Calculations on TaFeSi in Pnma with r2SCAN yield a volumetric mass density of 10.75 g/cm³, a formation energy ΔE_cp relative to the most competing phases of -63 meV/atom, a crystal binding energy relative to isolated atoms of 6.29 eV per atom and a density of states at the Fermi level of 0.57 per eV per atom. Calculations on the (103) surface of Nb2Co in I4/mcm (no spin) with r2SCAN yield a WF of 3.97 eV. Calculations on V2WCr in F-43m with r2SCAN, intrinsic part, bands filled at 300 K yield a r²SCAN intrinsic SHC for a spin current polarized along its flow direction of 0 ħ/e S/cm and an intrinsic spin Hall conductivity calculated with r²SCAN of -169 ħ/e S/cm. Calculations on CuMgInTe3 in Cm with r2SCAN yield a r2SCAN electronic dielectric constant of 8.51. With Meep, on r2SCAN with the gap of HSE06, we obtain for perovskite CaSnO3 a 193 nm extinction ratio as a wire-grid polarizer of 10.4 dB and a TM transmittance of the wire-grid polarizer at 193 nm of 54 %. Calculations on Ba2LaAg5Se6 in C2/m with HSE06 yield a calculated smallest direct gap of 2.10 eV. Calculations on Y3Ni6Ga2 in Im-3m with r2SCAN yield a volumetric mass density of 7.27 g/cm³, a formation energy ΔE_cp relative to the most competing phases of -12 meV/atom, a crystal binding energy relative to isolated atoms of 4.70 eV per atom and a density of states at the Fermi level of 0.64 per eV per atom. Calculations on LiRuF6 in R-3 (u: 8.0, j: 1.2, double counting: following, bands: r2scan, kelvin: 1200, wavelength: 633) with r2SCAN+DMFT at 1200 K with U = 8 eV, J = 1.2 eV and no U on the anions yield an α(633 nm) from DMFT of 0.0 per μm. Calculations on YPd2Si2 in I4/mmm with r2SCAN yield a volumetric mass density of 7.01 g/cm³, a formation energy ΔE_cp relative to the most competing phases of -70 meV/atom, a crystal binding energy relative to isolated atoms of 5.31 eV per atom and a density of states at the Fermi level of 0.42 per eV per atom. Calculations on Cu2ZnSiTeS3 in Cm with HSE06 yield an E_f of -0.56 eV per atom. With r2SCAN+rVV10, we obtain for zinc-blende CdTe in F-43m (temperature: 300) a c-axis phonon thermal conductivity κ_ph at T = 300 K (Boltzmann transport equation, r²SCAN meta-GGA) of 5.49 W/m·K. As measured, CdTe (F-43m) has a thermal conductivity of 5.85 W/(m K) (sphalerite, 300 K). Calculations on Sm2Ir2Cu in Immm with r2SCAN yield a fraction of the positive contribution to thermal expansion canceled by modes with negative Grüneisen parameters at 300 K (r2SCAN) of 0.00 % and a mean linear thermal expansion coefficient at 300 K within the full quasi-harmonic approximation (r2SCAN) of 11.4 ×10⁻⁶ K⁻¹. Calculations on Pt2GaSb in P-6m2 with r2SCAN+rVV10 yield a magnetic moment per atom of 0.00 μ_B/atom. Calculations on Ba3Fe3NbSi2O14 in P321 with Boltzmann equation in r2SCAN+U (remark: without scattering by spins) yield a r2SCAN+U Boltzmann-transport phonon thermal conductivity anisotropy factor (highest/lowest direction) at T = 300 K of 1.59, a minimum over directions of the lattice thermal conductivity κ_l at 300 K from Boltzmann transport using r2SCAN with a Hubbard U correction of 1.70 W/m·K and a r2SCAN+U direction-averaged lattice thermal conductivity κ_L at 300 K of 2.03 W/m·K. With HSE06, we obtain for MgHg4Te5 in I-4m2 a phonon mean free path at 50% cumulative lattice thermal conductivity at 300 K (BTE, HSE06) of 44.8 nm and a Γ_4ph/Γ_total of heat-carrying modes (300 K, BTE, HSE06) of 37.9 %. Calculations on Cu8Al in I4/mmm with anisotropic Eliashberg theory in r2SCAN yield an anisotropic Eliashberg Tc with the r2SCAN functional (incl. SOC correction, if any) of 0.0 K. With r2SCAN, we obtain for Sc3VO6 in R-3 a volumetric mass density of 4.08 g/cm³, a formation energy ΔE_cp relative to the most competing phases of 10 meV/atom and a crystal binding energy relative to isolated atoms of 6.93 eV per atom. With Boltzmann equation in r2SCAN, we obtain for Cu2MgSnS4 in P-42m a ratio of coherence conductivity κ_c to total lattice thermal conductivity κ_L at 300 K (BTE with the r2SCAN functional) of 2.45 %, a r2SCAN Boltzmann-transport lattice thermal conductivity anisotropy (highest/lowest direction) at 300 K of 1.09, a lowest directional κ_L at 300 K (r2SCAN, phonon BTE) of 5.71 W/m·K, a r2SCAN Boltzmann-equation mean phonon linewidth relative to frequency at 300 K of 3.12 % and a direction-averaged lattice contribution to the thermal conductivity at 300 K from Boltzmann transport theory at the r2SCAN level of 6.04 W/m·K. Calculations on In3Te2 in R-3m with r2SCAN, with independent particles yield an extinction coefficient k of the film at 248 nm of 2.08 and a thin-film refractive index (n) at λ = 248 nm of 1.06. Calculations on Ga4Cr2O9 in P-3c1 with r2SCAN yield a shear modulus of 112 GPa and an E of 289 GPa. Calculations on Sr2CoO4 in I4/mmm with r2SCAN, for the best-conducting or the mean polarisation yield a threshold energy for interband transitions to give ε″ = 1 (most conductive or averaged polarisation) of 0.59 eV. Calculations on MnFeGa2 in I4/mmm with r2SCAN, with independent particles yield an extinction coefficient k of the film at 365 nm of 2.95 and a thin-film refractive index (n) at λ = 365 nm of 3.19. Calculations on HfIrSn in P-62m with r2SCAN yield a magnetic moment per atom of 0.00 μ_B/atom. Calculations on Ti4AgIn (103) in P4/mmm with r2SCAN yield a WF of 4.28 eV. With r2SCAN, we obtain for La2Ni5C3 in P4/mbm a hyperbolic window width ΔE of 0.00 eV, a chroma C* of 3, a CIELAB L* of 71.3, a CIE a* of 3, a b* component in CIE L*a*b* color space of 1 and a solar absorptance α_s (flat surface) of 51 %. With r2SCAN, we obtain for CuMg3O4 in Pm-3m an E_f of -2.39 eV per atom. Calculations on Na2HgGeO4 in I-4 with r2SCAN yield a high-frequency dielectric constant of 3.50, a lowest Γ-point optical vibrational wavenumber of 76 cm⁻¹, a highest zone-centre phonon wavenumber with the longitudinal-optical (LO) correction of 747 cm⁻¹ and an average frequency ω_avg of the polar lattice vibrations of 125 cm⁻¹. Calculations on σ-Ta2Al in P42/mnm with r2SCAN yield a magnetic moment per atom of 0.00 μ_B/atom. With HSE06, we obtain for Cd2TeSe in R3m a calculated smallest direct gap of 1.06 eV. With r2SCAN, we obtain for rhombohedral Ni3Se2 (21-31) (spin-restricted) an E_surf of 0.74 J m⁻². With PBEsol, we obtain for the (001) surface of FeB-type HfB in Pnma an E_surf of 2.77 J m⁻². Calculations on gamma-TiCu in P4/nmm with phonons alone in r2SCAN, at 300 K yield a mean free path of conduction electrons at 300 K with the r2SCAN meta-GGA of 6.4 nm.